Calculated properties

cubic NaO4Pd3 in Pm-3n, lead-on-sodium substitution, 1 in 4 | PET-OMAD-S (machine-learned potential) | substitutional energy 1.12 eV
rhombohedral FeV3Zr2 in R-3m, molybdenum-on-zirconium substitution, 1 in 8 | PET-OMat-S (machine-learned potential) | substitutional energy 0.30 eV
rhombohedral C5Ta4Zr in R-3m, molybdenum-on-zirconium substitution, 1 in 4 | DFT (PBEsol) | substitutional energy 2.26 eV
zinc-blende ZnS in F-43m, Cl substituting for S, 1 in 16 | PBE+D3(BJ) (remark: doubtful: it includes the strain energy of another functional's geometry) | substitutional energy 1.86 eV
hcp Cd in P63/mmc, Ag substituting for Cd, 1 in 36 | DFT (PBE) | substitutional energy -0.10 eV
trigonal Ge3Si2Sn in P3m1, indium-on-tin substitution, 1 in 4 | DFT (PBEsol) (remark: doubtful) | substitutional energy 0.15 eV
monoclinic AlInN4Sc2 in P2/m, titanium-on-scandium substitution (site 1 of 2), under -0.5% of biaxial strain in the (001) plane (on the ordered crystal's own axes), 1 in 8 | DFT-LDA | substitutional energy 0.89 eV
monoclinic F3P3Pb2Ti2 in P2/m, carbon-on-phosphorus substitution (site 1 of 2), 1 in 9 | optB88-vdW (remark: doubtful: it includes the strain energy of another functional's geometry) | substitutional energy 1.88 eV
SiGe5N8 in Pm, B substituting for Ge (site 3 of 5), 1 in 10 | DFT (PBE) (remark: doubtful: it includes the strain energy of another functional's geometry) | substitutional energy 0.18 eV
parascandolaite (F3KMg), antimony-on-magnesium substitution, 1 in 8 | DFT (PBE) (remark: doubtful: it includes the strain energy of another functional's geometry) | substitutional energy 8.50 eV
monoclinic NbSi4Y in C2, tantalum-on-niobium substitution, 1 in 5 | DFT (PBEsol) | substitutional energy 0.35 eV
rhombohedral CdCs2O6Se2 in R-3m, zinc-on-cadmium substitution, 1 in 4 | PET-OMat-S (machine-learned potential) | substitutional energy 0.05 eV
rhombohedral Cd3SSe2 in R3, arsenic-on-sulfur substitution (site 2 of 2), 1 in 4 | DFT (PBE) | substitutional energy 2.22 eV
monoclinic Cd3S3Se2Zn2 in Cm, bismuth-on-sulfur substitution (next to 1 Cd and 3 Zn), 1 in 9 | MACE-MPA-0 (machine-learned potential) | substitutional energy 2.33 eV
TaNbWP3 in P3m1, Pb substituting for Ta, 1 in 4 | DFT (PBE) | substitutional energy 5.67 eV
Si2CGe in Pmn21, Ga substituting for Si (4-fold site), 1 in 16 | DFT (PBEsol) | substitutional energy -0.45 eV
D022 Al3Nb in I4/mmm, tantalum-on-niobium substitution, 1 in 9 | MACE-MPA-0 (machine-learned potential) | substitutional energy 0.36 eV
NbMoS4 in P-6m2, V substituting for Nb, 1 in 4 | PBE+D3(BJ) | substitutional energy 0.50 eV
tetragonal BFe2 in I4/mcm, manganese-on-iron substitution, 1 in 16 | r2SCAN meta-GGA | substitutional energy -0.02 eV
chalcopyrite CuInS2, selenium-on-sulfur substitution, 1 in 16 | DFT (PBEsol) | substitutional energy 0.24 eV
W2Mo2S7Te in P1, P substituting for S (site 7 of 7), 1 in 14 | PET-OMAD-S (machine-learned potential) (remark: doubtful: it includes the strain energy of another functional's geometry) | substitutional energy 1.22 eV
cubic CoNi3Si8 in Pm-3m, silver-on-nickel substitution, 1 in 6 | PET-OMat-S (machine-learned potential) | substitutional energy 3.19 eV
monoclinic AlGaNP in Pm, oxygen-on-nitrogen substitution (next to 3 Al and 1 Ga), 1 in 8 | DFT (PBEsol) | substitutional energy -2.30 eV
trigonal Ge5Si2Sn in P3m1, antimony-on-tin substitution, 1 in 4 | PET-OMat-S (machine-learned potential) | substitutional energy 0.25 eV